{"compound": "initially bare Si(100), with buckled dimers (p(2×2)), after adding 13.5 F per nm²", "system": "one impact of a neutral 25 eV Ar atom, incident along the normal, aimed at a point 0.1 Å from the middle of the widest gap between the top atoms, on a line that passes 1.44 Å from F 0.5 Å below the top and 0.89 Å from Si 3.5 Å below the top, slab at 0 K", "method": "r2SCAN molecular dynamics", "remark": "not checked against measurements; one trajectory, not a mean", "deflection angle of the reflected Ar from its incoming direction [deg]": 179}